Calculated properties

Formula & Case & Method & Remark & Calculated first moment of the majority-spin Zn p-derived in-gap band, measured from the VBM [eV] & Calculated E$_{min}$ − E$_{VBM}$ of the majority-spin Zn p in-gap band [eV] & Calculated top of the majority-spin Zn p level in the gap above the valence band edge [eV] & Occupancy of the majority-spin Zn p level in the band gap [%] & Share on Zn of the majority-spin Zn p level in the gap [%] \\
\hline
Zn-doped 3C-SiC (F-43m) with 3.12% of the C sites substituted (1.5×10²¹ cm⁻³) & periodic array of neutral dopants, at the undoped r2SCAN lattice, no spin-orbit coupling & DFT-r2SCAN & not checked against measurements; the valence band edge is ill-defined & 1.14 & 0.81 & 1.40 & 100 & 28 \\